We ran rev-vdW-DF2 on the elementary step SiHN(CH3)2* → SiN(CH3)2* + H* over the silicon-terminated (021) facet of C49-phase TiSi2 (axis convention a < c < b) and found that its Si-H bond length in the transition state (breaking bond) is 2.16 Å, its magnitude of the imaginary vibrational wavenumber at the saddle point, slab kept rigid is 660 cm⁻¹, its net QTAIM charge on the adsorbate in the transition state is -0.34 e and its ZPE correction to the forward barrier is -0.10 eV.